Calculated properties

RPBE against the same mixture predicts that BaPd4Ge4 (No. 97) (compare: mixture) has an E_RPBE(compound) − E_RPBE(competing-phase mixture) of 30 meV per atom. RPBE against the same mixture predicts that Co4ZnAl3 (No. 229) (compare: mixture) has an E_RPBE(compound) − E_RPBE(competing-phase mixture) of 19 meV per atom. RPBE against the same mixture gives half-Heusler ScPtSb (compare: mixture) an E_RPBE(compound) − E_RPBE(competing-phase mixture) of -241 meV per atom. RPBE against the same mixture predicts that Ca2SbF4 (P-3m1) (compare: mixture) has an E_RPBE(compound) − E_RPBE(competing-phase mixture) of 21 meV per atom. RPBE against the same mixture gives LaZnSb (No. 129) (compare: mixture) an E_RPBE(compound) − E_RPBE(competing-phase mixture) of 270 meV per atom. RPBE against the same mixture gives Pb2HgF6 (No. 190) (compare: mixture) an E_RPBE(compound) − E_RPBE(competing-phase mixture) of 42 meV per atom. RPBE against the same mixture predicts that La2Be2TiO7 (No. 113) (compare: mixture) has an E_RPBE(compound) − E_RPBE(competing-phase mixture) of 23 meV per atom. RPBE against the same mixture predicts that BiGaO3 (Cm) (compare: mixture) has an E_RPBE(compound) − E_RPBE(competing-phase mixture) of 38 meV per atom. RPBE against the same mixture gives Rb2CaH4 (No. 139) (compare: mixture) an E_RPBE(compound) − E_RPBE(competing-phase mixture) of -1 meV per atom. RPBE against the same mixture predicts that Ca2BiF7 (No. 44) (compare: mixture) has an E_RPBE(compound) − E_RPBE(competing-phase mixture) of 88 meV per atom. RPBE against the same mixture predicts that Ti3Pt3ZnSb2 (No. 156) (compare: mixture) has an E_RPBE(compound) − E_RPBE(competing-phase mixture) of 33 meV per atom. RPBE against the same mixture predicts that Cs3Zr2Cl9 (No. 167) (compare: mixture) has an E_RPBE(compound) − E_RPBE(competing-phase mixture) of 20 meV per atom. RPBE against the same mixture gives NdSmO3 (No. 36) (compare: mixture) an E_RPBE(compound) − E_RPBE(competing-phase mixture) of 63 meV per atom. RPBE against the same mixture gives ZnPdF6 (No. 148) (compare: mixture) an E_RPBE(compound) − E_RPBE(competing-phase mixture) of -66 meV per atom. RPBE against the same mixture gives TmPd2Sb (No. 225) (compare: mixture) an E_RPBE(compound) − E_RPBE(competing-phase mixture) of 81 meV per atom. RPBE against the same mixture predicts that double perovskite Ba2ScNbO6 (compare: mixture) has an E_RPBE(compound) − E_RPBE(competing-phase mixture) of -66 meV per atom. RPBE against the same mixture gives TiCoB (No. 189) (compare: mixture) an E_RPBE(compound) − E_RPBE(competing-phase mixture) of -39 meV per atom. RPBE against the same mixture gives Ru8B7P (No. 38) (compare: mixture) an E_RPBE(compound) − E_RPBE(competing-phase mixture) of 28 meV per atom. RPBE against the same mixture predicts that Mg3Ti4Nb2N9 (I41/a) (compare: mixture) has an E_RPBE(compound) − E_RPBE(competing-phase mixture) of 44 meV per atom. RPBE against the same mixture predicts that Zr5Al3B (No. 193) (compare: mixture) has an E_RPBE(compound) − E_RPBE(competing-phase mixture) of 47 meV per atom. RPBE against the same mixture predicts that LaMgAl (Imma) (compare: mixture) has an E_RPBE(compound) − E_RPBE(competing-phase mixture) of 7 meV per atom. RPBE against the same mixture gives Ca(ClO4)2 (No. 70) (compare: mixture) an E_RPBE(compound) − E_RPBE(competing-phase mixture) of 315 meV per atom.